Within r2SCAN, MgCrS2 (C2/c) is found to have a maximum spin polarization of the current over all directions of 0.00 %, a maximum altermagnetic splitting ΔE_max of 0.00 eV, a mean altermagnetic spin-splitting energy ⟨ΔE⟩ of 0.000 eV and an energy of the lowest non-altermagnetic order relative to the lowest altermagnetic order of -15.3 meV per magnetic atom.

Within r2SCAN+U, vanadium(II) oxide (P42/mmc, no. 131) (remark: not an altermagnet) is found to have a maximum spin polarization of the current over all directions of 0.00 %, a maximum altermagnetic splitting ΔE_max of 0.00 eV and a mean altermagnetic spin-splitting energy ⟨ΔE⟩ of 0.000 eV.

VInO3 (R3c, no. 161) was studied in r2SCAN+U (remark: not an altermagnet), where its maximum spin polarization of the current over all directions equals 0.00 %, its maximum altermagnetic splitting ΔE_max equals 0.00 eV and its mean altermagnetic spin-splitting energy ⟨ΔE⟩ equals 0.000 eV.

Within r2SCAN+U, ferrous oxide (C2/c, no. 15) is found to have a maximum spin polarization of the current over all directions of 0.00 %, a maximum altermagnetic splitting ΔE_max of 0.00 eV, a mean altermagnetic spin-splitting energy ⟨ΔE⟩ of 0.000 eV and an energy of the lowest non-altermagnetic order relative to the lowest altermagnetic order of -18.7 meV per magnetic atom.

Ga4NiCo2 (I4/mmm, no. 139) was studied in r2SCAN (remark: not an altermagnet), where its maximum spin polarization of the current over all directions equals 0.00 %, its maximum altermagnetic splitting ΔE_max equals 0.00 eV and its mean altermagnetic spin-splitting energy ⟨ΔE⟩ equals 0.000 eV.

NdCu3Fe4O12 (Im-3) was studied in r2SCAN+U (remark: not an altermagnet), where its maximum spin polarization of the current over all directions equals 0.00 %, its maximum altermagnetic splitting ΔE_max equals 0.00 eV and its mean altermagnetic spin-splitting energy ⟨ΔE⟩ equals 0.000 eV.

Fe2F7 (Imma, no. 74) was studied in r2SCAN+U, where its maximum spin polarization of the current over all directions equals 0.00 %, its maximum altermagnetic splitting ΔE_max equals 0.00 eV, its mean altermagnetic spin-splitting energy ⟨ΔE⟩ equals 0.000 eV and its energy of the lowest non-altermagnetic order relative to the lowest altermagnetic order equals -1.8 meV per magnetic atom.

V3As2O9 (P21, no. 4) was studied in r2SCAN+U, where its maximum spin polarization of the current over all directions equals 0.00 %, its maximum altermagnetic splitting ΔE_max equals 0.00 eV, its mean altermagnetic spin-splitting energy ⟨ΔE⟩ equals 0.000 eV and its energy of the lowest non-altermagnetic order relative to the lowest altermagnetic order equals -2.1 meV per magnetic atom.

Within r2SCAN+U, ReCeCl7 (P42/mmc, no. 131) (remark: not an altermagnet) is found to have a maximum spin polarization of the current over all directions of 0.00 %, a maximum altermagnetic splitting ΔE_max of 0.00 eV and a mean altermagnetic spin-splitting energy ⟨ΔE⟩ of 0.000 eV.

FeNiHTeO6 (Pc, no. 7) was studied in r2SCAN+U (remark: not an altermagnet), where its maximum spin polarization of the current over all directions equals 0.00 %, its maximum altermagnetic splitting ΔE_max equals 0.00 eV and its mean altermagnetic spin-splitting energy ⟨ΔE⟩ equals 0.000 eV.

copper(II) oxide (C2/c, no. 15) was studied in r2SCAN+U (remark: not an altermagnet), where its maximum spin polarization of the current over all directions equals 0.00 %, its maximum altermagnetic splitting ΔE_max equals 0.00 eV and its mean altermagnetic spin-splitting energy ⟨ΔE⟩ equals 0.000 eV.

La2NiIrO6 (P21/c) was studied in r2SCAN+U (remark: not an altermagnet), where its maximum spin polarization of the current over all directions equals 0.00 %, its maximum altermagnetic splitting ΔE_max equals 0.00 eV and its mean altermagnetic spin-splitting energy ⟨ΔE⟩ equals 0.000 eV.

NiTeO3 (P63) was studied in r2SCAN+U, where its maximum spin polarization of the current over all directions equals 0.00 %, its maximum altermagnetic splitting ΔE_max equals 0.00 eV, its mean altermagnetic spin-splitting energy ⟨ΔE⟩ equals 0.000 eV and its energy of the lowest non-altermagnetic order relative to the lowest altermagnetic order equals -5.0 meV per magnetic atom.

GeMoO4 (I41md, no. 109) was studied in r2SCAN+U (remark: not an altermagnet), where its maximum spin polarization of the current over all directions equals 0.00 %, its maximum altermagnetic splitting ΔE_max equals 0.00 eV and its mean altermagnetic spin-splitting energy ⟨ΔE⟩ equals 0.000 eV.

Within r2SCAN+U, manganese(II) metasilicate clinopyroxene (remark: not an altermagnet) is found to have a maximum spin polarization of the current over all directions of 0.00 %, a maximum altermagnetic splitting ΔE_max of 0.00 eV and a mean altermagnetic spin-splitting energy ⟨ΔE⟩ of 0.000 eV.

MnRuO4 (I41md) was studied in r2SCAN, where its maximum spin polarization of the current over all directions equals 17 %, its maximum altermagnetic splitting ΔE_max equals 0.68 eV, its mean altermagnetic spin-splitting energy ⟨ΔE⟩ equals 0.147 eV and its energy of the lowest non-altermagnetic order relative to the lowest altermagnetic order equals 14.5 meV per magnetic atom.

Within r2SCAN, Fe2MnB4 (Immm, no. 71) (remark: not an altermagnet) is found to have a maximum spin polarization of the current over all directions of 0.00 %, a maximum altermagnetic splitting ΔE_max of 0.00 eV and a mean altermagnetic spin-splitting energy ⟨ΔE⟩ of 0.000 eV.

Within r2SCAN+U, dinickel trioxide (Fddd, no. 70) (remark: not an altermagnet) is found to have a maximum spin polarization of the current over all directions of 0.00 %, a maximum altermagnetic splitting ΔE_max of 0.00 eV and a mean altermagnetic spin-splitting energy ⟨ΔE⟩ of 0.000 eV.

Within r2SCAN, OsScO4 (P2/c, no. 13) (remark: not an altermagnet) is found to have a maximum spin polarization of the current over all directions of 0.00 %, a maximum altermagnetic splitting ΔE_max of 0.00 eV and a mean altermagnetic spin-splitting energy ⟨ΔE⟩ of 0.000 eV.

SrMnRuO5 (C2) was studied in r2SCAN (remark: not an altermagnet, but too close in energy to one to be ranked), where its maximum spin polarization of the current over all directions equals 0.00 %, its maximum altermagnetic splitting ΔE_max equals 0.00 eV and its mean altermagnetic spin-splitting energy ⟨ΔE⟩ equals 0.000 eV.

scottyite (Cu2BaSi2O7) was studied in r2SCAN, where its maximum spin polarization of the current over all directions equals 0.00 %, its maximum altermagnetic splitting ΔE_max equals 0.00 eV, its mean altermagnetic spin-splitting energy ⟨ΔE⟩ equals 0.000 eV and its energy of the lowest non-altermagnetic order relative to the lowest altermagnetic order equals -0.3 meV per magnetic atom.

V5InO12 (C2/c, no. 15) was studied in r2SCAN+U (remark: not an altermagnet, but too close in energy to one to be ranked), where its maximum spin polarization of the current over all directions equals 0.00 %, its maximum altermagnetic splitting ΔE_max equals 0.00 eV and its mean altermagnetic spin-splitting energy ⟨ΔE⟩ equals 0.000 eV.

Mn2NiCu2 (P42/m) was studied in r2SCAN (remark: not an altermagnet), where its maximum spin polarization of the current over all directions equals 0.00 %, its maximum altermagnetic splitting ΔE_max equals 0.00 eV and its mean altermagnetic spin-splitting energy ⟨ΔE⟩ equals 0.000 eV.

Within r2SCAN, infinite-layer CuCaO2 is found to have a maximum spin polarization of the current over all directions of 0.00 %, a maximum altermagnetic splitting ΔE_max of 0.00 eV and a mean altermagnetic spin-splitting energy ⟨ΔE⟩ of 0.000 eV.